* hydroxylated monoclinic HfO2(-111), with 2.3 terminal OH and 2.3 bridging OH per nm², surface Hf atom (bonded to 6 O, and to N of the adsorbate; 1.8 Å below the adsorbate-free surface's top heavy atom; one of 2 alike) beside the adsorbed product of the step O-H* + Sn(NMe2)4 → O-Sn(NMe2)3* + HNMe2, coverage 0.76 per nm²: PBEsol ΔSCF on r2SCAN+rVV10 geometries (remark: its lab check passed, but had no case like this; its calibration, in a metal, may not carry over; the product may have lower forms; less sure, as electrons probably drifted into a level that the hole pulls down; less sure for a transition metal in a compound) core-level Hf 4f7/2 binding energy (from the vacuum level of the adsorbate-free surface, calibrated to one measured line) 21.02 eV
* amorphous Si3N4 with 4.3 F and 4.3 NH per nm², Hf atom (bonded to 4 Cl, and to N of the surface) of intact adsorbed HfCl4, coverage 0.86 per nm²: r2SCAN ΔSCF on r2SCAN+rVV10 geometries (remark: its lab check passed, but had no case like this; one small patch, and a learned potential made the glass; the surface is metastable, as it has a lower form; its calibration, in a metal, may not carry over; less sure for a transition metal in a compound) core-level Hf 4f7/2 binding energy (from the vacuum level of the adsorbate-free surface, calibrated to one measured line) 22.31 eV
* hydroxylated α-cristobalite SiO₂(101) (single silanols, 4.9 OH/nm²), Hf atom (in C7H14HfN3; bonded to 3 N and 5 C, and to O of the surface) of the adsorbed product of the step O-Hf(C5H5)(NMe2)2* + N2H4 → O-Hf(C5H5)(NMe2)(NHNH2)* + HNMe2 (earlier: HfCp(NMe2)3 binds at O-H and loses NMe2 as HNMe2), surface concentration Γ = 0.61 nm⁻²: PBEsol ΔSCF on r2SCAN+rVV10 geometries (remark: its lab check passed, but had no case like this; its calibration, in a metal, may not carry over; the product may have lower forms; less sure for a transition metal in a compound) core-level Hf 4f7/2 binding energy (from the vacuum level of the adsorbate-free surface, calibrated to one measured line) 21.34 eV
* hydroxylated α-Al2O3(1-102), with 4.1 terminal OH and 4.1 bridging OH per nm², Hf atom (bonded to 4 Cl, and to 3 O of the surface) of intact adsorbed HfCl4, coverage 0.82 per nm²: HSE06 ΔSCF on r2SCAN+rVV10 geometries (remark: its lab check passed, but had no case like this; its calibration, in a metal, may not carry over; a bond of the surface opens; less sure for a transition metal in a compound) core-level Hf 4f7/2 binding energy (from the vacuum level of the adsorbate-free surface, calibrated to one measured line) 22.07 eV